GGA-PBEsol predicts that In<sub>9</sub>GaSnPb (Pmm2, No. 25) has an E<sub>f</sub> of 0.01 eV atom⁻¹.

r²SCAN predicts that LaCu<sub>3</sub>Ge<sub>2</sub> (P6<sub>3</sub>/mmc, No. 194) has an a of 4.110 Å and a unit-cell parameter c of 14.15 Å.

r²SCAN gives the (100) surface of TaNb3C2 (Pmn21) (7.7 Å film) an average nearest-neighbor distance ⟨d<sub>NN</sub>⟩ of 2.122 Å, a distance between the top and bottom atomic planes of the slab of 6.186 Å and a minimum interatomic distance of 2.045 Å.

r²SCAN gives Pd<sub>Ag</sub> (8-fold site) in SrAg<sub>4</sub>Zn (P-6m2, No. 187) (sublattice concentration 1/24) an a of 5.760 Å, a unit-cell parameter c of 4.378 Å, a ⟨d<sub>NN</sub>⟩ (dopant site, 8-fold coordination) of 2.781 Å and a change in average atomic volume of -0.550 %.

HSE gives Y<sub>3</sub>FeAl<sub>3</sub>Sn<sub>2</sub> (P-62m, No. 189) an electronic density of states near the Fermi level (within about 0.4 eV) of 0.241 states/eV per atom.

GGA-PBEsol gives Va<sub>Mo</sub><sup>0</sup> (next to 3 C and 3 N) in TiMo<sub>3</sub>C<sub>2</sub>N<sub>2</sub> (P-6m2, No. 187) (32 atoms per supercell, pure elements as reference) a formation enthalpy of 3.23 eV.

r²SCAN predicts that As<sub>S</sub> (site 1 of 3) in Ba<sub>2</sub>HfS<sub>4</sub> (P2<sub>1</sub>/m, No. 11) (sublattice concentration 1/16) has an a of 7.285 Å, a lattice parameter b of 7.050 Å, a unit-cell parameter c of 8.899 Å, an average distance from the dopant atom to the nearest neighboring atom of 2.580 Å and a change in average atomic volume of 0.854 %.

GAM gives WRh<sub>2</sub>Co (Amm2, No. 38) an electronic density of states near the Fermi level (within about 0.4 eV) of 0.684 states/eV per atom, a near-E<sub>F</sub> spin polarization of -18.45 % and a largest atomic spin magnetic moment of 1.144 μ_B.

r²SCAN predicts that HfZrSbAs (P-3m1, No. 164) has an electronic density of states near the Fermi level (within about 0.4 eV) of 0.297 states/eV per atom.

r²SCAN+SOC gives PdNi<sub>2</sub>B (Cmcm, No. 63) an electronic density of states near the Fermi level (within about 0.4 eV) of 0.686 states/eV per atom.

rev-vdW-DF2 gives Al<sub>Sn</sub> (site 3 of 5) in Sn<sub>7</sub>GeO<sub>8</sub> (P4mm, No. 99) (sublattice concentration 1/14) a ΔE<sub>sub</sub> of -1.34 eV.

HSE06+D3(BJ) predicts that a sheet of Ta2W2S7Se (Cm) (2 layers) (remark: doubtful) has an ionisation energy of 6.04 eV.

HSE predicts that the Y<sub>6</sub>SiTe<sub>3</sub>S<sub>2</sub>(010) surface (C2/m, No. 12) (12.2 Å thin film) has a computed electronic band gap of 0.00 eV.

r²SCAN gives BaTiS<sub>4</sub> (C2/c, No. 15) a cell volume per atom of 28.0 A^3/atom.

GGA-PBEsol predicts that Na substituting for Zr in ZrAgZn2 (P4/mmm) (1 in 8) (remark: doubtful: the average over energy may be far from the value at the Fermi level itself, and can even change the other way) has an electronic density of states near the Fermi level (within about 0.4 eV) of 0.519 states/eV per atom.

vdW-DF2 predicts that Nb<sub>2</sub>PdSi<sub>2</sub> (P4/mbm, No. 127) (remark: doubtful: it includes the strain energy of another functional's geometry) has an E<sub>f</sub> of -0.27 eV atom⁻¹.